{"formula": "InCu3Ag2(010)", "sg": "Cm", "case": "film 4.6 angstroms in thickness", "xc": "hybrid DFT (HSE06)", "calculated bandgap energy [eV]": 0.00}
{"formula": "L12 Rh3Ta", "case": "Cr-on-Rh substitution (Cr_Rh), 1 of 24 replaced", "xc": "DFT (PBEsol)", "D(E) averaged from about 0.4 eV below to about 0.4 eV above EF [states/eV per atom]": 0.616, "spin polarisation near the Fermi level [%]": 2.13, "highest spin moment of any atom [Bohr magnetons]": 2.237}
{"formula": "AlZnMg6", "sg": "P-6m2", "case": "neutral missing Zn atom (v_Zn), supercell size: 48 atoms", "xc": "hybrid DFT (HSE06)", "D(E) averaged from about 0.4 eV below to about 0.4 eV above EF [states/eV per atom]": 0.322}
{"formula": "Pd4Pt3Hf", "sg": "C2/m", "case": "Mn-on-Hf substitution (Mn_Hf), 1 of 4 replaced", "xc": "PET-OMat-S (machine-learned potential)", "ΔE_sub [eV]": 3.10}
{"formula": "HgNaSe", "sg": "C2/m", "xc": "DFT (r2SCAN)", "electron band mass [mₑ]": 0.36}
{"formula": "θ-TaN", "sg": "P-6m2", "case": "Sc-on-Ta substitution (Sc_Ta), 1 of 18 replaced", "xc": "r²SCAN-L", "remark": "doubtful: it includes the strain energy of another functional's geometry", "ΔE_sub [eV]": 0.08}
{"formula": "GaAu2BaGe", "sg": "Cmme", "case": "Sn-on-Ga substitution (Sn_Ga), 1 of 6 replaced", "xc": "r²SCAN+SOC", "D(E) averaged from about 0.4 eV below to about 0.4 eV above EF [states/eV per atom]": 0.449}
{"formula": "MgNi2P2", "sg": "I4/mmm", "case": "(100) surface, 11.5 Å film", "xc": "hybrid DFT (HSE06)", "remark": "doubtful: it includes the strain energy of another functional's geometry", "specific surface energy [J/m2]": 1.11}
{"formula": "AgCu2", "sg": "Fd-3m", "case": "neutral Ag vacancy, 24-atom cell, Ag-rich", "xc": "DFT (LDA)", "remark": "doubtful: it includes the strain energy of another functional's geometry", "ΔEf [eV]": 1.71}
{"formula": "Ag3Au2La3(10-10)", "sg": "P-62m", "case": "film 6.4 angstroms in thickness", "xc": "DFT (r2SCAN)", "specific surface energy [J/m2]": 1.11}
{"formula": "ordered Ga0.375Al0.625P", "sg": "Amm2", "case": "neutral missing P atom (v_P) (site 6 of 6), supercell size: 32 atoms", "xc": "DFT (r2SCAN)", "remark": "doubtful", "cell spin magnetic moment [Bohr magnetons]": 1}
{"formula": "RuKO3(10-11)", "sg": "R-3m", "case": "film 17.9 angstroms in thickness", "xc": "DFT (r2SCAN)", "specific surface energy [J/m2]": 0.46}
{"formula": "Al2SrGe2O8", "sg": "P-3", "xc": "RS-DDH", "calculated bandgap energy [eV]": 7.45}
{"formula": "Mo6CaSe8", "sg": "R-3", "xc": "DFT (PBEsol)", "D(E) averaged from about 0.4 eV below to about 0.4 eV above EF [states/eV per atom]": 0.443}
{"formula": "ordered PbS0.875Se0.125", "sg": "Cmmm", "case": "I-on-S substitution (I_S) (site 2 of 3), 1 of 14 replaced", "xc": "hybrid DFT (HSE06)", "remark": "doubtful", "ΔE_sub [eV]": 0.99}
{"formula": "KB2SbO6", "sg": "R-3", "case": "neutral Li at an interstitial site (Li_i), supercell size: 40 atoms", "xc": "DFT (PBEsol)", "cell spin magnetic moment [Bohr magnetons]": 1, "highest spin moment of any atom [Bohr magnetons]": 0.183}
{"formula": "Sn2Ti2TaSe10", "sg": "P3m1", "case": "P-on-Se substitution (P_Se) (site 9 of 10), 1 of 30 replaced", "xc": "r²SCAN+D3(BJ)-ATM+SOC", "remark": "doubtful: it includes the strain energy of another functional's geometry", "ΔE_sub [eV]": 1.71}
{"formula": "ordered TaW1.5Mo0.5N3", "sg": "P3m1", "case": "neutral Ta antisite on the Mo site (Ta_Mo), supercell size: 48 atoms", "xc": "rMS-RPBEl", "D(E) averaged from about 0.4 eV below to about 0.4 eV above EF [states/eV per atom]": 0.556}
{"formula": "HgSnS2", "sg": "P-1", "xc": "DFT (PBEsol)", "min. optical phonon freq. at Γ (imag. as negative) [cm⁻¹]": 27.25}
{"formula": "stannite ZnCu2GeS4", "sg": "I-42m", "case": "Ca-on-Cu substitution (Ca_Cu), 1 of 10 replaced", "xc": "PET-OMat-S+D3(BJ) (machine-learned potential)", "ΔE_sub [eV]": -2.05}
{"formula": "MnKCO3F", "sg": "P-6c2", "case": "Au-on-Mn substitution (Au_Mn), 1 of 6 replaced", "xc": "r²SCAN+rVV10", "remark": "not the ground state", "cell spin magnetic moment [Bohr magnetons]": 24, "highest spin moment of any atom [Bohr magnetons]": 4.376}
{"formula": "ZnKP(11-20)", "sg": "P-6m2", "case": "film 8.1 angstroms in thickness", "xc": "DFT (LDA)", "specific surface energy [J/m2]": 0.81}
{"formula": "IrO2", "sg": "P42/mnm", "case": "Se substituting for Ir, 6.25% Se", "xc": "DFT (r2SCAN)", "D(E) averaged from about 0.4 eV below to about 0.4 eV above EF [states/eV per atom]": 0.468}
{"formula": "CuNi2IrSc4", "sg": "R-3m", "case": "Fe-on-Ni substitution (Fe_Ni), doped with 25% iron", "xc": "r²SCAN+rVV10", "D(E) averaged from about 0.4 eV below to about 0.4 eV above EF [states/eV per atom]": 0.564}